Pb$_3$S$_2$Se (space group P$\bar{3}$m1, #164) by PW91 (remark: doubtful) => hole eff. mass (directional harmonic avg.) 0.138 m0